Formula; Symmetry; Case; Theory; Remark; Result
L-FMg2N; -; N(F), optimal growth conditions for forming the defect; r2SCAN with HSE06 band edges; -; "formation energy with Fermi level at valence band top (charge -1) 4.50 eV; formation energy with Fermi level at valence band top (charge -2) 6.60 eV"
Hf3N2O3; Cmcm, No. 63; V(O), on the 8f position with (x, y, z) = (0, 0.04, 0.12); r2SCAN with HSE06 band edges; further charges may be stable; transition level below conduction band (-1/-2) 0.13 eV
Au2ClCs5H; Cmcm, No. 63; -; r2SCAN+rVV10; -; "field gradient Vzz (Au) 9.90 ×10²¹ V/m²; field gradient's asymmetry (Au) 0.81; quadrupole coupling size (Au) 131 MHz; highest NQR line (Au) 72.2 MHz"
W-Mo-Rh-Pt compound WMoRhPt; Pmmm, No. 47; -; r2SCAN meta-GGA; -; "field gradient Vzz (W) 2.18 ×10²¹ V/m²; field gradient's asymmetry (W) 0.42; field gradient Vzz (Mo) 0.86 ×10²¹ V/m²; field gradient's asymmetry (Mo) 0.51; quadrupole coupling size (Mo) 0.459 MHz; highest NQR line (Mo) 0.132 MHz"
Ba2HfTiO6; P4mm; O vacancy, site 1b at 0.5 0.5 0.96; DD-RSH-CAM; further charges may be stable; transition level below conduction band (+2/+1) 1.21 eV
K2CoTe3O12; R-3m; -; r2SCAN meta-GGA; -; "electrons per atom (filled shells, K 3p) 6.0; band centre from the valence band top (filled shells, K 3p) -11.98 eV; electrons per atom (filled shells, Co 3d) 6.9; band centre from the valence band top (filled shells, Co 3d) -2.91 eV; electrons per atom (filled shells, Te 5s) 0.7; band centre from the valence band top (filled shells, Te 5s) -10.47 eV"
Ni-Pt compound Ni4Pt3; R3, No. 146; -; r2SCAN meta-GGA; -; "field gradient Vzz (Pt) 3.90 ×10²¹ V/m²; field gradient's asymmetry (Pt) 0.47"
germanium; -; (In(Ge)–Ga(Ge)) defect complex; r2SCAN meta-GGA; -; "transition level above valence band (0/-1) 0.05 eV; transition level above valence band (-1/-2) 0.25 eV"
barium palladium phosphide (Ba5PdP); P2_1/m, No. 11; -; r2SCAN+rVV10; -; "states at Fermi level 0.57 per eV per atom; unenhanced Sommerfeld coefficient 9.31 mJ/(mol K²)"
HfZrGe2O8; I-4m2; -; r2SCAN meta-GGA; -; "powder d 0.02 pm/V; largest d with pump and harmonic polarised alike 0.02 pm/V"
PbOs2O2Cl6; Immm; 189Os Mössbauer spectrum; r2SCAN+rVV10; -; "quadrupole coupling (Os) -20.11 mm/s; field gradient Vzz (Os) -28.2 ×10²¹ V/m²; field gradient's asymmetry (Os) 0.12"
ordered Ba1.5Sr0.5Mg; P4/mmm, No. 123; -; r2SCAN meta-GGA; -; "states at the Fermi level per eV per atom of its element (Ba 5d) 1.07; states at the Fermi level per eV per atom of its element (Sr 4d) 0.49"
magnesium aluminum oxide (Mg3Al14O24); Cm, No. 8; Ni(Mg), Wyck. 2a, frac. coords. 0.17 0 0.42, most defect-favoring growth limit; r2SCAN with HSE06 band edges; further charges may be stable; formation energy with Fermi level in mid gap 0.48 eV
MnFe2SnN; P4/mmm; -; r2SCAN + spin-orbit coupling; -; "orbital moments (spins along c, Mn) 0.037 μB; orbital moments (spins along c, Fe) 0.033 μB; orbital moments (spins along c, N) 0.005 μB; orbital moments (spins along a, Mn) 0.013 μB"
Dy contact to AlN(0001); -; -; r2SCAN meta-GGA; -; interface energy 0.09 J/m²
tsumoite (bismuth monotelluride); -; electrons; r2SCAN + spin-orbit coupling; The undoped crystal's own electrons and holes change the coefficient by 10 μV/K or more up to 10²⁰ per cm³ at 300 K, up to 10²⁰ at 600 K and up to 10²⁰ at 900 K, and the second set's often at heavier doping and lower temperature too. Those values, of which some even have their sign reversed, hang on the overlap, and on giving electrons and holes the same relaxation time. r2SCAN can close a real gap. HSE06 gives these bands no gap; highest power factor over relaxation time (with a coefficient of at least 100 microvolt per K, 600 K) 22 ×10¹⁰ W/(m K² s)